Within r2SCAN, the Sc6RhAs2(10-10) surface [#189] (6.3 Å film) is found to have a WF of 3.11 eV.

the MgZn2(001) surface [#15] (9.7 Å film) was studied in LDA, where its WF equals 4.00 eV.

The (100) surface of Au8Zn2Sn [C2/m] (7.1 Å film) was studied in HSE06 (remark: doubtful), where its WF equals 4.86 eV.

Within AM05, the TaNb9(101) surface [#123] (6.4 Å film) is found to have a WF of 3.10 eV.

Within SCAN+rVV10, the Ta2MoN3(11-20) surface [#187] (8.7 Å film) is found to have a WF of 4.66 eV.

The (010) surface of Zr8N2O [C2/m] (3.8 Å film) was studied in r2SCAN, where its WF equals 3.17 eV.

Within HSE06, the SrLa5In4(110) surface [#123] (5.5 Å film) is found to have a WF of 3.01 eV.

Within TM, the beta-ZrSi(100) surface (11.2 Å film) is found to have a WF of 4.02 eV.

the ScHfP2(10-10) surface [#166] (10.6 Å film) was studied in r2SCAN+SOC, where its WF equals 4.12 eV.

Within HSE06, a (110) slab of W2PtPd3 (about 9 Å thick (on the ordered crystal's own axes), with Cu for the outermost Pd) is found to have a WF of 4.94 eV.

Within PBEsol, the TiTaIr2(110) surface [#123] (6.1 Å film) is found to have a WF of 4.58 eV.

A (100) slab of SrMnSi (about 10 Å thick (on the ordered crystal's own axes)) was studied in optPBE-vdW, where its WF equals 3.31 eV.

Within HSE06, the Zr3RuRh2(10-10) surface [#164] (4.0 Å film) is found to have a WF of 3.44 eV.

Within PBEsol, the BaGaSbF(100) surface [#129] (7.2 Å film) is found to have a WF of 3.06 eV.

the TiTa2Nb2(100) surface [#12] (6.7 Å film) was studied in PBEsol, where its WF equals 3.96 eV.

Within r2SCAN, the TaNb11(001) surface [#71] (9.8 Å film) is found to have a WF of 3.52 eV.

the Ba4MgIn(110) surface [#123] (9.0 Å film) was studied in EV93, where its WF equals 2.28 eV.

the Hf3Co2Cu(110) surface [#123] (4.4 Å film) was studied in r2SCAN, where its WF equals 3.93 eV.

Within PBEsol, Si on the As site in a sheet of InAsS3 (1 in 4) (remark: doubtful) is found to have a WF of 5.06 eV.

the Mg3ScNi4(110) surface [#123] (6.5 Å film) was studied in HSE06, where its WF equals 3.95 eV.

The (110) surface of PtNi4Cu4 [I4/mmm] (10.7 Å film) was studied in PBEsol, where its WF equals 4.97 eV.

the Ni8N(111) surface [#225] (8.2 Å film) was studied in HISS (remark: doubtful: this k-mesh is coarse for a metal), where its WF equals 4.46 eV.

Within PBEsol, the Co3Ni(100) surface [#59] (4.0 Å film) is found to have a WF of 5.15 eV.

Within r2SCAN, a (101) film of LaSc5Zn4 (about 10 Å thick (on the ordered crystal's own axes), with Mg for the outermost Sc) is found to have a WF of 3.58 eV.

Within HSE12, the CoPt2Pd(11-20) surface [#166] (5.4 Å film) is found to have a WF of 5.02 eV.

Within r2SCAN, the CaPtAs(11-20) surface [#187] (10.5 Å film) is found to have a WF of 4.09 eV.

Within PBEsol, the Heusler ZrNi2In(110) surface [#225] (4.4 Å film) is found to have a WF of 4.05 eV.

the TaWMo2(100) surface [#71] (11.1 Å film) was studied in HSE06, where its WF equals 4.06 eV.

the Zr2Te(100) surface [#12] (22.8 Å film) was studied in vdW-DF3-opt1, where its WF equals 4.15 eV.

the TaMoN2(11-20) surface [#187] (7.2 Å film) was studied in HSE06, where its WF equals 3.75 eV.

Within HSE06, the (100) surface of TiPdNiAu [I-4m2] (11.5 Å film) is found to have a WF of 4.42 eV.

Within optB88-vdW, a nanosheet of TiHfTaSe6 [#8] (2 layers) is found to have a WF of 5.26 eV.